Experiment gives CoAl (Pm-3m) a Young's modulus of 300 GPa (B2, 250 K). We ran r2SCAN on B2 cobalt aluminide and found that its density of states within about 0.4 eV of the Fermi level is 0.433 states/eV per atom, its shear modulus (Hill average) is 137.9 GPa, its Young's modulus (Hill average) is 336.3 GPa, its elastic constant C11 is 345.2 GPa, its elastic constant C12 is 127.2 GPa and its elastic constant C44 is 161.4 GPa.

When rhombohedral CaSrNH (space group #160) is calculated with HSE06+BSE, the binding energy of the lowest direct exciton is 0.452 eV and the energy of the lowest bright exciton is 2.431 eV.

When hexagonal ZnPtMg2 (space group #194) is calculated with HSE06, the calculated band gap is 0.00 eV.

We ran BEEF-vdW on orthorhombic NiIrW2 (space group #25) and found that its volume is 14.5 Å³ per atom.

When monoclinic YInSc2N4 (space group #8) is calculated with PBEsol, the electron effective mass is 0.41 electron masses.

When MnRuAl (space group P4/nmm) is calculated with LDA, the volume is 12.0 Å³ per atom.

We ran r2SCAN on tetragonal ordered In0.5Ga0.5N (space group #115) (external pressure of 20 GPa) and found that its lattice constant a is 3.232 Å, its lattice constant c is 4.659 Å, its density is 7.253 g/cm³, its mean distance to the nearest neighbour is 1.953 Å, its shortest distance from N to its first shell of neighbours is 1.911 Å and its longest distance from N to its first shell of neighbours is 2.080 Å.

In experiments on CuNb2O6 (phase not stated), the density is 5.6 g/cm³. We ran PBEsol on triclinic copper niobate (CuNb2O6) (space group #2) (remark: not the ground state) and found that its density is 5.157 g/cm³, its mean distance to the nearest neighbour is 1.865 Å, its lattice constant a is 3.857 Å, its lattice constant b is 5.144 Å, its lattice constant c is 6.426 Å and its mean distance from Nb to its 5 nearest neighbours is 1.963 Å.

We ran PBEsol on tetragonal Ga2BaSe4 (space group #87) and found that its elastic constant C33 is 54.42 GPa, its elastic constant C44 is 1.51 GPa and its Poisson's ratio (Hill average) is 0.344.

When orthorhombic CuLaY (space group #63) is calculated with HSE12 (remark: without LO-TO splitting), the highest zone-center phonon is 138 cm⁻¹.

We ran PBEsol on Cd2Zn2Se3Te (space group C2) and found that its hole mass (harmonic mean over directions) is 0.165 m_e, its shear modulus (Hill average) is 20.29 GPa, its Young's modulus (Hill average) is 54.15 GPa, its Poisson's ratio (Hill average) is 0.335 and its longitudinal speed of sound in a polycrystal is 3.797 km/s.

When Fe4Co2Al3Si3 (space group Imm2) is calculated with TM, the density of states within about 0.4 eV of the Fermi level is 0.265 states/eV per atom.

When In7P4Sb3 (space group R3m) is calculated with BEEF-vdW, the volume is 31.1 Å³ per atom.

We ran r2SCAN on tetragonal ZnAgCa4 (space group #123) and found that its density of states within about 0.2 eV of the Fermi level is 0.892 states/eV per atom, its Drude plasma energy (mean over directions) is 4.425 eV, its Drude plasma energy (in the basal plane) is 4.299 eV, its Drude plasma energy (along c) is 4.667 eV, its resistivity times mean free path, ρλ (mean over directions) is 15.27 10⁻¹⁶ Ω m² and its resistivity times mean free path, ρλ (in the basal plane) is 15.39 10⁻¹⁶ Ω m².

When LaYPdZn (space group Amm2) is calculated with optB88-vdW, the density of states within about 0.2 eV of the Fermi level is 1.037 states/eV per atom and the mean Fermi velocity is 2.664 10⁵ m/s.

When rhombohedral ordered Sc0.6Al0.4N (space group #166) (+3% biaxial strain in (0001), no Poisson relaxation) is calculated with HSE06 (remark: without LO-TO splitting), the highest zone-center phonon is 728 cm⁻¹.

When monoclinic La2Ba2O2S3 (space group #12) is calculated with r2SCAN (remark: doubtful), the hole mass (harmonic mean over directions) is 2.271 m_e.

When Y2Au2Sn (space group Immm) (on the lattice of Y2Pt2Sn) is calculated with HSE06, the density of states within about 0.2 eV of the Fermi level is 0.577 states/eV per atom.

When orthorhombic Cu4CdLi5 (space group #65) is calculated with PET-OMat-S (machine-learned potential), the bulk modulus is 40 GPa.

We ran r2SCAN on cubic IrNaCs2Cl6 (space group #225) and found that its mean electronic relative permittivity is 3.074, its long-wavelength refractive index (mean over directions) is 1.753 and its birefringence (extraordinary less ordinary index) is 0.000.

In the lab, In0.8Ga0.2As (alloy, F-43m) shows a band gap of 0.51 eV (film, 300 K, direct, epitaxial single crystal on (100) GaAs, n = 1e17 to 1e18 cm-3, electroreflectance). When tetragonal ordered In0.8Ga0.2As (space group #82) (at the lattice parameters of In4GaP5) is calculated with HSEsol, the calculated band gap is 1.06 eV.

We ran HSE06 on TaAl2 (space group P4/mmm) and found that its density of states within about 0.4 eV of the Fermi level is 0.445 states/eV per atom.

We ran HSE06 on tetragonal Ag2Cs3Cl2Br3 (space group #139) (under uniaxial strain of -1% in the [110] direction) and found that its calculated smallest direct gap is 3.927 eV.

When orthorhombic Ta3P5 (space group #63) (+3% isotropic strain within the (010) plane) is calculated with TM (remark: doubtful: this method may have relaxed the cell to another structure than the given one), the volume is 17.4 Å³ per atom.